Calculated properties

| Formula | System | Functional | Remark | Result |
|---|---|---|---|---|
| the aqueous cleavage of the P-F bond of [PH(O)2-F]⁻ by OH⁻ | 3 further explicit waters, etchant at 1 mol/L, direct path with no adduct | r2SCAN-D4/SMD//B3LYP-D4 | this method missed its lab check; the change with temperature is unreliable; continuum solvation is poor at so high a charge | log10(k_Eyring/s⁻¹) per bond at 80 °C with 1 mol/L etchant -0.3 |
| H2O2-mediated Hf–O bond scission in the HfO2 model cluster Hf(OH)3-OHf(OH)3 in water without cleavage of the etchant's O–O bond | 1 M etchant, 3 more waters treated explicitly, bond from the metal to the incoming group forms first | PBE0-D3(BJ)/SMD//B3LYP-D4 | this method missed its lab check; the change with temperature is unreliable; the metal has fewer neighbors than in many solids, so may react far more easily than its film; the metal may hold too few waters; ωB97M-V's barriers on metals are below measured ones; forms with a further bridge, which can be much lower, were left out | log10(k_Eyring/s⁻¹) per bond at 80 °C with 1 mol/L etchant 5.7 |
| the aqueous cleavage of the Si-H bond of SiHF2-H by water | 3 further explicit waters, in pure water, associative path | ωB97M-V/C-PCM//B3LYP-D4 | this method missed its lab check; the change with temperature is unreliable | log10 of the reaction rate per bond in 1/s from the Eyring equation for pure water at 80 °C 0.5; log10 of the reaction rate per bond in 1/s from the Eyring equation for pure water at 160 °C 1.4 |
| aqueous oxidation of the Si-H bond of Si(AsH2)(SiH3)(OH)-H (a cluster model of silicon with arsenic) by H2O2 | 3 extra explicit H2O, [etchant] = 1 M, multistep oxidation pathway | LC-ωPBE-D3(BJ)/SMD//B3LYP-D4 | this method missed its lab check; the change with temperature is unreliable | log10(k_Eyring/s⁻¹) per bond at 80 °C with 1 mol/L etchant -9.9 |
| aqueous-phase oxidation of Ge(OH)2F-SiH3 (a cluster representing SiGe) at the Ge-Si bond by the HO2⁻ ion | 3 extra explicit H2O, [etchant] = 1 M, multistep oxidation pathway | LC-ωPBE-D3(BJ)/SMD//B3LYP-D4 | this method missed its lab check; the change with temperature is unreliable; ωB97M-V's barriers for Ge and SiGe are far above those from measured etch rates | log10(k_Eyring/s⁻¹) per bond at 80 °C with 1 mol/L etchant -1.6 |
| the aqueous cleavage of the Si-O bond of SiF-O at a corner of the cage Si4O6, whose other corners bear H (a cluster model of SiO2) by HF with H3O⁺ | 3 further explicit waters, etchant at 1 mol/L, its parts already together, associative path | LC-ωPBE-D3(BJ)/SMD//B3LYP-D4 | this method missed its lab check; the change with temperature is unreliable | decadic logarithm of the Eyring–Polanyi rate per bond in s⁻¹ at 80 °C with the pre-formed etchant complex at 1 mol dm⁻³ 3.9 |
| aqueous Si–N bond hydrolysis in the silicon nitride model cluster Si(NH2)3-NH2 with assistance from H2PO4⁻ | 3 additional explicit water molecules, 1 M etchant, associative mechanism | ωB97M-V/C-PCM//B3LYP-D4 | this method missed its lab check; the change with temperature is unreliable; ωB97M-V's Si-N barriers are far below those from measured etch rates | log10(k_Eyring/s⁻¹) per bond at 80 °C with 1 mol/L etchant 3.0; log10(k_Eyring/s⁻¹) per bond at 160 °C with 1 mol/L etchant 4.8 |
| aqueous-phase reaction in which H2O2 oxidizes the Si-H bond of a SiH2(GeH3)-H cluster used to model SiGe | 3 extra explicit H2O, [etchant] = 1 M, multistep oxidation pathway | DLPNO-CCSD(T)/CBS//B3LYP-D4 plus ωB97M-V/SMD solvation | this method missed its lab check; the change with temperature is unreliable | log10(k_Eyring/s⁻¹) per bond at 80 °C with 1 mol/L etchant -9.2 |
| the aqueous cleavage of the Si-N bond of SiF-NH at a corner of the cage Si4(NH)6, whose other corners bear H (a cluster model of silicon nitride) by water (helped by H3PO4) | 3 further explicit waters, etchant at 1 mol/L, associative path | PBE0-D3(BJ)/SMD//B3LYP-D4 | this method missed its lab check; the change with temperature is unreliable; ωB97M-V's Si-N barriers are far below those from measured etch rates | log10(k_Eyring/s⁻¹) per bond at 80 °C with 1 mol/L etchant 8.9; log10(k_Eyring/s⁻¹) per bond at 160 °C with 1 mol/L etchant 8.0 |
| attack of OH⁻, accompanied by N(CH3)4⁺, that cleaves the Si–O bond of SiF3-OSiH3 (a molecular model of SiO2) in water | 1 M pre-complexed etchant, +3 explicit H2O, associative route | ωB97M-V/C-PCM//B3LYP-D4 | this method missed its lab check; the change with temperature is unreliable | decadic logarithm of the Eyring–Polanyi rate per bond in s⁻¹ at 80 °C with the pre-formed etchant complex at 1 mol dm⁻³ 2.0 |
| the aqueous cleavage of the Si-N bond of Si(OH)3-NH2 (a cluster model of silicon nitride) by water (helped by NH4⁺) | 3 further explicit waters, etchant at 1 mol/L, associative path | DLPNO-CCSD(T)/CBS//B3LYP-D4 plus ωB97M-V/SMD solvation | this method missed its lab check; the change with temperature is unreliable; ωB97M-V's Si-N barriers are far below those from measured etch rates | log10(k_Eyring/s⁻¹) per bond at 80 °C with 1 mol/L etchant 4.6 |
| reaction of F⁻ with the SiGe oxide cluster model Ge(OH)3-OSi(OH)3 that breaks the Ge–O bond in aqueous solution | 3 additional explicit water molecules, 1 M etchant, associative mechanism | PBE0-D3(BJ)/SMD//B3LYP-D4 | this method missed its lab check; the change with temperature is unreliable | log10(k_Eyring/s⁻¹) per bond at 80 °C with 1 mol/L etchant 4.1 |
| breaking of the silicon–silicon bond in SiH(GeH3)(SiH3)-SiH3 (a molecular model of SiGe) by the HF2⁻ ion in water | 3 additional explicit water molecules, 1 M etchant, associative mechanism | PBE0-D3(BJ)/SMD//B3LYP-D4 | this method missed its lab check; the change with temperature is unreliable | log10(k_Eyring/s⁻¹) per bond at 80 °C with 1 mol/L etchant -7.8 |
| Sn–O bond cleavage in Sn(OH)3-OSn(OH)3 (a cluster model of SnO2) by F⁻ in aqueous solution | 1 M etchant, 2 more waters treated explicitly, bond from the metal to the incoming group forms first | LC-ωPBE-D3(BJ)/SMD//B3LYP-D4 | this method missed its lab check; the change with temperature is unreliable; the metal has fewer neighbors than in many solids, so may react far more easily than its film; the metal may hold too few waters; ωB97M-V's barriers on metals are below measured ones; forms with a further bridge, which can be much lower, were left out | log10(k_Eyring/s⁻¹) per bond at 80 °C with 1 mol/L etchant 6.3 |
| aqueous reaction SiF3-N(SiH3)2 + HF + H3O⁺ (Si–N cleavage, silicon nitride cluster model) | 1 M pre-complexed etchant, +3 explicit H2O, associative route | PBE0-D3(BJ)/SMD//B3LYP-D4 | this method missed its lab check; the change with temperature is unreliable; ωB97M-V's Si-N barriers are far below those from measured etch rates | decadic logarithm of the Eyring–Polanyi rate per bond in s⁻¹ at 80 °C with the pre-formed etchant complex at 1 mol dm⁻³ 3.3 |
| aqueous cleavage of the Si-H bond of Si(OH)-H on an edge of a ten-atom cage cut from silicon and capped with H, as on a (100) face (a cluster model of silicon) by OH⁻ | 3 additional explicit water molecules, 1 M etchant, associative mechanism | LC-ωPBE-D3(BJ)/SMD//B3LYP-D4 | this method missed its lab check; the change with temperature is unreliable | log10(k_Eyring/s⁻¹) per bond at 80 °C with 1 mol/L etchant 2.8 |
| solution-phase Si-Si bond oxidation of SiH2(OH)-SiH2F (Si cluster model, oxidizer: H2O2, solvent: water) | 3 extra explicit H2O, [etchant] = 1 M, multistep oxidation pathway | PBE0-D3(BJ)/SMD//B3LYP-D4 | this method missed its lab check; the change with temperature is unreliable | log10(k_Eyring/s⁻¹) per bond at 80 °C with 1 mol/L etchant 3.6 |
| aqueous cleavage of the Si-O bond of Si(OH)2-O in the ring Si(OH)2O(Si(OH)2O)2 (a cluster model of strained SiO2) by acid hydrolysis with H3O⁺ | 3 additional explicit water molecules, 1 M etchant, associative mechanism | LC-ωPBE-D3(BJ)/SMD//B3LYP-D4 | this method missed its lab check; the change with temperature is unreliable; probably too high, as the hydronium must stay beside the bond | log10(k_Eyring/s⁻¹) per bond at 80 °C with 1 mol/L etchant -2.9; log10(k_Eyring/s⁻¹) per bond at 160 °C with 1 mol/L etchant -2.0 |
| aqueous-phase Si–O bond scission in the SiO2 cluster model Si(OSiH3)F2-OSiH3 by HF in the presence of H3PO4 | 1 M pre-complexed etchant, +3 explicit H2O, associative route | ωB97M-V/C-PCM//B3LYP-D4 | this method missed its lab check; the change with temperature is unreliable | decadic logarithm of the Eyring–Polanyi rate per bond in s⁻¹ at 80 °C with the pre-formed etchant complex at 1 mol dm⁻³ 1.1; decadic logarithm of the Eyring–Polanyi rate per bond in s⁻¹ at 160 °C with the pre-formed etchant complex at 1 mol dm⁻³ 1.3 |
| breaking of the Ge-O bond in a cluster model of SiGe oxide, Ge(OH)3-OSi(OH)3, on reaction with H3PO4 in the aqueous phase | 3 additional explicit water molecules, 1 M etchant, associative mechanism | r2SCAN-D4/SMD//B3LYP-D4 | this method missed its lab check; the change with temperature is unreliable | log10(k_Eyring/s⁻¹) per bond at 80 °C with 1 mol/L etchant 6.5; log10(k_Eyring/s⁻¹) per bond at 160 °C with 1 mol/L etchant 5.4 |
| wet-etch step in which H3PO4 in water breaks the Si-N bond of the SiCN cluster model Si(OH)3-NHCH3 | 3 additional explicit water molecules, 1 M etchant, associative mechanism | PBE0-D3(BJ)/SMD//B3LYP-D4 | this method missed its lab check; the change with temperature is unreliable; ωB97M-V's Si-N barriers are far below those from measured etch rates | log10(k_Eyring/s⁻¹) per bond at 80 °C with 1 mol/L etchant 8.7; log10(k_Eyring/s⁻¹) per bond at 160 °C with 1 mol/L etchant 9.6 |
| the aqueous cleavage of the Si-O bond of Si(OH)3-OSi(OH)3 (a cluster model of SiO2) by H2SO4 | 3 further explicit waters, etchant at 1 mol/L, its parts already together, associative path | LC-ωPBE-D3(BJ)/SMD//B3LYP-D4 | this method missed its lab check; the change with temperature is unreliable | decadic logarithm of the Eyring–Polanyi rate per bond in s⁻¹ at 80 °C with the pre-formed etchant complex at 1 mol dm⁻³ 1.8; decadic logarithm of the Eyring–Polanyi rate per bond in s⁻¹ at 160 °C with the pre-formed etchant complex at 1 mol dm⁻³ 1.8 |
| aqueous Si-H bond oxidation with AcOOH as the oxidant in the Si(GeH3)2F-H cluster used to model SiGe | 3 extra explicit H2O, [etchant] = 1 M, multistep oxidation pathway | LC-ωPBE-D3(BJ)/SMD//B3LYP-D4 | this method missed its lab check; the change with temperature is unreliable | log10(k_Eyring/s⁻¹) per bond at 80 °C with 1 mol/L etchant -4.4 |
| aqueous oxidation of the Si-C bond of Si(OSiH3)3-CH3 (a cluster model of a low-k organosilicate) by HO2⁻ | 3 extra explicit H2O, [etchant] = 1 M, multistep oxidation pathway | PBE0-D3(BJ)/SMD//B3LYP-D4 | this method missed its lab check; the change with temperature is unreliable | log10(k_Eyring/s⁻¹) per bond at 80 °C with 1 mol/L etchant -3.9 |
| aqueous cleavage of the Hf-N bond of Hf(NH2)3-NHHf(NH2)3 (a cluster model of a nitrogen-rich nitride of Hf) by water | +3 explicit H2O, pure H2O, hydrolysis | r2SCAN-D4/SMD//B3LYP-D4 | this method missed its lab check; the change with temperature is unreliable; the metal has fewer neighbors than in many solids, so may react far more easily than its film; the metal may hold too few waters; ωB97M-V's barriers on metals are below measured ones; forms with a further bridge, which can be much lower, were left out | log10 of the reaction rate per bond in 1/s from the Eyring equation for pure water at 80 °C 6.2; log10 of the reaction rate per bond in 1/s from the Eyring equation for pure water at 160 °C 7.4 |
| aqueous cleavage of the Si-N bond of Si(NH2)2-NH in the ring Si(NH2)2NH(SiH2NH)2 (a cluster model of silicon nitride) by F⁻ | 3 additional explicit water molecules, 1 M etchant, associative mechanism | PBE0-D3(BJ)/SMD//B3LYP-D4 | this method missed its lab check; the change with temperature is unreliable; ωB97M-V's Si-N barriers are far below those from measured etch rates | log10(k_Eyring/s⁻¹) per bond at 80 °C with 1 mol/L etchant -0.6 |
| the aqueous cleavage of the Y-O bond of Y(OH)F(H2O)-OY(OH)2(H2O) (a cluster model of Y2O3) by acid hydrolysis with H3O⁺ | 3 further explicit waters, etchant at 1 mol/L, hydrolysis | LC-ωPBE-D3(BJ)/SMD//B3LYP-D4 | this method missed its lab check; the change with temperature is unreliable; the metal has fewer neighbors than in many solids, so may react far more easily than its film; the metal may hold too few waters; ωB97M-V's barriers on metals are below measured ones; forms with a further bridge, which can be much lower, were left out | log10(k_Eyring/s⁻¹) per bond at 80 °C with 1 mol/L etchant 5.8; log10(k_Eyring/s⁻¹) per bond at 160 °C with 1 mol/L etchant 6.9 |
| the aqueous cleavage of the Si-Si bond of Si(SiH3)F2-SiH3 (a cluster model of silicon) by H2F3⁻ | 3 further explicit waters, etchant at 1 mol/L, associative path | r2SCAN-D4/SMD//B3LYP-D4 | this method missed its lab check; the change with temperature is unreliable; rough, as its top isn't a saddle | log10(k_Eyring/s⁻¹) per bond at 80 °C with 1 mol/L etchant 2.7 |
| Si-Si bond scission (Si cluster model: Si(SiH3)2(OH)-SiH3, etchant: aqueous HO2⁻, O-O bond unbroken) | 3 additional explicit water molecules, 1 M etchant, associative mechanism | ωB97M-V/C-PCM//B3LYP-D4 | this method missed its lab check; the change with temperature is unreliable | log10(k_Eyring/s⁻¹) per bond at 80 °C with 1 mol/L etchant 7.0 |
| aqueous cleavage of the Si-O bond of SiF3-OSi(CH3)3 (a cluster model of a silylated oxide or low-k film) by F⁻ | 3 additional explicit water molecules, 1 M etchant, associative mechanism | ωB97M-V/C-PCM//B3LYP-D4 | this method missed its lab check; the change with temperature is unreliable | log10(k_Eyring/s⁻¹) per bond at 80 °C with 1 mol/L etchant 4.8 |
| F⁻-induced Si–N bond scission in Si(OH)3-N(SiH3)2 (a cluster representing silicon nitride) in water | 3 additional explicit water molecules, 1 M etchant, associative mechanism | LC-ωPBE-D3(BJ)/SMD//B3LYP-D4 | this method missed its lab check; the change with temperature is unreliable; ωB97M-V's Si-N barriers are far below those from measured etch rates | log10(k_Eyring/s⁻¹) per bond at 80 °C with 1 mol/L etchant -1.5 |
| aqueous cleavage of the Si-O bond of SiH(SiH3)2-OH (a cluster model of silicon) by HF2⁻ | 3 additional explicit water molecules, 1 M etchant, associative mechanism | PBE0-D3(BJ)/SMD//B3LYP-D4 | this method missed its lab check; the change with temperature is unreliable | log10(k_Eyring/s⁻¹) per bond at 80 °C with 1 mol/L etchant 2.9 |